DFT results

With r2SCAN+rVV10//rev-vdW-DF2, we obtain for the reaction Ru(EtCp)(dmpd)* → Ru(EtCp)* + dmpd* on Ru(0001) precovered with 10.1 H per nm² (1.59 nm² cell, dmpd: 2,4-dimethylpentadienyl) (remark: the same calculation in rev-vdW-DF2 missed its lab check on clean surfaces' barriers; the search may have missed a lower arrangement of the layer; any barrier to entering the layer is left out; only an estimate, as no saddle converged; further bonds break past the saddle) an energy of the transition state relative to the gas-phase reactant of -1.01 eV.
Calculations on the band of the symmetric Si-O stretch of O bonded to two Si (mixed with the symmetric Si-C stretch of CH3 bonded to Si; rock of CH3 bonded to Si; one mode per cell) at the reacting site after the step O-H* + SiMe2(NMe2)2 → O-SiMe2(NMe2)* + HNMe2 on hydroxylated α-cristobalite SiO2(101) (single silanols, 4.9 OH/nm²) (computational cell 1.6 nm² in area) with GGA-PBEsol (remark: such values missed their lab check in r2SCAN+rVV10; the product may have lower forms; less sure, as it couples to atoms that were held) yield a harmonic wavenumber of 705 cm-1.
Calculations on the ZrBr⁺ + Br + 2e⁻ channel in electron ionization of gaseous ZrBr2 with ωB97M-V//ωB97X-D3(BJ) (remark: not checked against measurements) yield a thermochemical threshold energy at 0 K of 11.11 eV.
With ωB97M-V//ωB97X-D3(BJ), we obtain for the electron-induced dipolar dissociation of gaseous TaF2(NH2) into F⁻ and TaF(NH2)⁺ (remark: not checked against measurements; a ground state's spin is unsure) a thermochemical threshold energy at 0 K of 10.51 eV.
Calculations on sphalerite-structure GaN:(Zn,Hf) with 16.7 at.% Zn and 16.7 at.% Hf relative to all cations (fully relaxed, single Ga32Zn8Hf8N48 SQS) with GGA-PBEsol (remark: not checked against measurements) yield an energy relative to the wurtzite phase of 7.1 meV per formula unit.
Calculations on Pd2Zn in Pnma (r2SCAN structure, axes b < a < c) with HSE yield a mean Fermi velocity of 9.32 ×10⁵ m/s.
Calculations on In/Gd co-substituted wurtzite AlN with cation-site fractions of 4.17% In and 4.17% Gd (fully relaxed, single Al44In2Gd2N48 SQS) with r²SCAN (remark: the same calculation in r2SCAN+rVV10 missed its lab check) yield an optical permittivity perpendicular to c of 4.44 and an optical permittivity along c of 4.61.
With r²SCAN, we obtain for an O atom (bonded to 1 In and 2 Ga; 3.66 Å from the defect) at interstitial H (charge -1; as a hydroxyl; nearest metals Zn at 2.4 Å, In at 2.7 Å, Zn at 2.8 Å, In at 2.9 Å and In at 2.9 Å) in low-density a-InGaZnO4 (ρ = 5.24 g/cm³) (remark: such values missed their lab check; a learned potential made the glass; it may ionize in a larger cell; metals trap two of the electrons, and in HSE06 such forms are almost never as stable as charge +1) a quadrupole coupling C_Q of ¹⁷O of 5.91 MHz and a field-gradient asymmetry η of 0.42.
With rev-vdW-DF2, we obtain for the reaction SiFCH3* → SiCH3* + F* on Si-terminated PtSi(011) (axes b < a < c) a Si-F distance in the transition state (breaking bond) of 2.22 Å, a magnitude of the transition state's imaginary frequency (rigid slab) of 98 cm-1, a net Bader charge on the adsorbate in the transition state of 0.32 e and a zero-point correction to the forward barrier of -0.02 eV.
Calculations on copper interstitial in amorphous Y2Si2O7 (εF = Eg/2, referenced to the VBM) with r²SCAN (remark: not checked against measurements; a learned potential made the glass) yield a most stable charge state of 1 e.
With r²SCAN, we obtain for a Ga atom (bonded to 4 O at 1.82 to 1.89 Å) in amorphous multicomponent oxide with In, Ga and Zn cations in a mole ratio of 4:2:3 (defect-free, melt-quenched sample 3) (remark: such values missed their lab check; a learned potential made the glass) a quadrupole coupling C_Q of ⁷¹Ga of 17.3 MHz and a field-gradient asymmetry η of 0.65.
Calculations on the aqueous cleavage of the Si-O bond of SiF-O at a corner of the cube Si8O12, whose other corners bear H (a cluster model of SiO2) by water (pure water, 3 explicit water molecules added, via the associative pathway) with LC-ωPBE-D3(BJ)/SMD//B3LYP-D4 (remark: this method missed its lab check) yield a Gibbs energy of the reactant complex relative to the separated reactants (25 °C) of 23.8 kJ/mol, a Gibbs energy of the first transition state relative to the separated reactants (Si-O forms, 25 °C) of 53.1 kJ/mol, a Gibbs energy of the first intermediate relative to the separated reactants (adduct, 25 °C) of 15.2 kJ/mol, a Gibbs energy of the second intermediate relative to the separated reactants (adduct, 25 °C) of 26.3 kJ/mol, a Gibbs energy of the third transition state relative to the separated reactants (Si-O breaks and H transfer, 25 °C) of 60.3 kJ/mol and a Gibbs energy of the product complex relative to the separated reactants (25 °C) of 17.1 kJ/mol.
With transition-state theory on r2SCAN-D4//PBE0-D3(BJ), we obtain for the gas-phase reaction AlMe2(OiPr) + H2O → AlMe2(OH) + iPrOH (remark: not checked against measurements; the saddle lies below the separated products; the reactants first form a complex; the barrier from the reactants' complex may be much higher; at the collision or kT/h limit) a log10 of the rate per molecule in s⁻¹ under 100 Pa of the co-reactant (300 °C) of 6.9 and a log10 of the rate per molecule in s⁻¹ under 100 Pa of the co-reactant (400 °C) of 6.9.
With HSE06 on r2SCAN geometries, we obtain for an O atom (neighbours Zn at 1.95 Å (which has 4 O), In at 2.13 Å (4 O), In at 2.17 Å (5 O), In at 2.29 Å (5 O); 2.46 Å from the defect) at an O vacancy holding one H (charge +1; as H on metal; the missing O was bonded to 3 In; nearest metals In at 1.8 Å, In at 2.2 Å, In at 2.3 Å, In at 3.2 Å and In at 3.6 Å) in amorphous In-Ga-Zn oxide (In:Ga:Zn = 10:1:1) (remark: such values missed their lab check; a learned potential made the glass) a quadrupole coupling C_Q of ¹⁷O of 2.16 MHz and a field-gradient asymmetry η of 0.17.
With r2SCAN+rVV10, we obtain for sphalerite-structure AlN:(Be,Hf) with 16.7 at.% Be and 16.7 at.% Hf relative to all cations (fully relaxed, single Al32Be8Hf8N48 SQS) a volume per cation site of 21.38 Å³.
Calculations on the reaction SiCl4* → SiCl3* + Cl* on Si-terminated TaSi2(10-12) with rev-vdW-DF2 (remark: this method missed its lab check) yield an activation barrier from the adsorbed reactant of 0.49 eV and an energy of the transition state relative to the gas-phase reactant of 0.08 eV.
With TASK on r2SCAN geometries, we obtain for tetragonal SnO2 (P42/mnm) with 4.17% of the Sn atoms replaced by P (1.1×10²¹ cm⁻³) (neutral dopants arranged periodically, fixed undoped r2SCAN cell, without spin-orbit interaction) (remark: not checked against measurements) a band velocity relative to the undoped band's (corrected for the array's band folding, at the Fermi surface) of 1.01, a spectral weight kept by the unfolded band (at the Fermi surface) of 96 %, a share of the band on P (at the Fermi surface) of 2.6 % and a share of the band on the replaced atom before doping (at the Fermi surface) of 2.3 %.
With r²SCAN, we obtain for an O interstitial in diamond (carbon) (charge 0, C2 symmetry, local vibrational mode: the highest of 2 found about its light atoms, an asymmetric C-O-C stretch) an isotope shift of the harmonic wavenumber (¹⁸O in place of ¹⁶O at the defect's O) of -65.4 cm-1.
With PBE0-D3(BJ), we obtain for the gas-phase reaction Sb(vinyl)3 → SbH(vinyl)2 + C2H2 (remark: not checked against measurements) a reaction enthalpy at 298 K of 177.5 kJ/mol and a reaction entropy at 298 K and 1 bar of 144 J/(mol K).
With r2SCAN+rVV10, we obtain for w-Al0.75Sc0.25N:Gd with Gd at 4.17% of cation sites (fully relaxed, single Al34Sc12Gd2N48 SQS) (remark: not checked against measurements) a lattice constant a of 3.250 Å and a lattice constant c of 5.034 Å.
With B2GP-PLYP-D3(BJ)//ωB97X-D3(BJ), we obtain for electron ionization of gaseous BH(NH3) with neutral loss of BH to leave NH3⁺ and 2 free electrons (remark: not checked against measurements; a ground state's spin is unsure) a thermochemical threshold energy at 0 K of 10.71 eV.
Calculations on CF2 on GaN(0001) with the top Ga atoms 75% NH2- and 25% NH3-covered (coverage 0.95 per nm², reacted: CHF2 (with H from the surface, on N)) with HSE06-D3//r2SCAN+rVV10 (remark: not checked against measurements; the slab has an unscreened polarization field; other products may be lower) yield a reactive adsorption energy from the gas (negative if exothermic) of -2.72 eV.
Calculations on the nitrogen-on-oxygen substitutional defect in amorphous indium-gallium-zinc oxide (In:Ga:Zn molar ratio of 3:1:1) (first shell of the O site before the defect is introduced: Ga at 2.00 Å, In at 2.19, 2.32 and 2.34 Å) with r²SCAN (remark: a learned potential made the glass; not checked against measurements, and a related check on crystals missed; one site in one model) yield a transition level above valence band (+1/-1) of 0.62 eV.
With a collision-limit estimate on ωB97M-V//PBE0-D3(BJ), we obtain for the gas-phase reaction Zn(CH2tBu)Cl → ZnCl + CH2tBu (remark: not checked against measurements) a log10 of an upper bound on the high-pressure rate constant in s⁻¹ (200 °C) of -14.2, a log10 of an upper bound on the high-pressure rate constant in s⁻¹ (300 °C) of -8.4 and a log10 of an upper bound on the high-pressure rate constant in s⁻¹ (400 °C) of -4.2.